Simulation summary

1. MgBe3O4 (Cm): MS0 energy of mixing from BeO and MgO in the P63mc structure 144.1 meV/atom